## silicon [#227], copper interstitial at the 30° Shockley partial, Burgers vector 1/6⟨112⟩, line along ⟨110⟩, glide plane (111), core structure: glide set, with its core atoms paired along the line, one defect per 15.4 Å of line
r2SCAN results
remark: this method missed its lab check
Eb to the dislocation (q = +1, Eb > 0 attractive): 0.42 eV
Eb to the dislocation (q = 0, Eb > 0 attractive): 0.45 eV
Eb to the dislocation (q = -1, Eb > 0 attractive): 0.53 eV